Simulation summary

When CH3O adsorbed on Ru(10-15) precovered with trimethylenemethane at 2.2 per nm² (1.35 nm² cell, tmm: trimethylenemethane) is calculated with RPBE//rev-vdW-DF2 (remark: the same calculation in rev-vdW-DF2 missed its lab check on clean surfaces; the layer rearranges into a lower form than its reference; the search may have missed a lower arrangement of the layer), the reaction energy to form it from the gases CH4, H2O and H2 is 0.93 eV and the E_ads − E_ads(clean surface), positive if weaker is 0.27 eV.
We ran r²SCAN+rVV10//rev-vdW-DF2 on the SiHCl3* → SiHCl2* + Cl* step on a CoSi(100) slab with Co/Si termination and 3.2 Me-amd per nm² already adsorbed (1.56 nm² cell, Me-amd: N,N'-dimethylacetamidinate) (remark: not checked against measurements; the layer rearranges into a lower form than its reference; the layer has a lower arrangement that the search missed; the slab's lower magnetic state isn't used) and found that its reaction energy E_rxn, non-interacting separate adsorbates is -0.77 eV.